crystal  system  method  remark  result
antiparallel bilayer of WSe2 in AbA CbC stacking  sites lettered from the bottom, anions in capitals  HSE06-D3(BJ) on r²SCAN+rVV10 geometries  not checked against measurements; sensitive to the layer spacing, which this method didn't relax  energy relative to AbA BaB stacking 37.67 meV per unit cell
antiparallel bilayer of MoSe2 in AbA AcA stacking  sites lettered from the bottom, anions in capitals  rev-vdW-DF2  not checked against measurements; sensitive to the choice of valence shells  energy relative to AbA BaB stacking 76.08 meV per unit cell; interlayer spacing between the facing atomic planes 3.749 Å